{"formula": "monoclinic TiNiCo2Si2", "sg": "P21/c, No. 14", "case": "+3.6% shear strain between [100] and [010]", "xc": "LDA", "mean density of states in a window of roughly ±0.4 eV centred on EF [states/eV per atom]": 0.756}